| crystal | space group | method | β (conventional cell) [°] |
|---|---|---|---|
| Co₅Fe | Cm, no. 8 | PBEsol | 117.9 |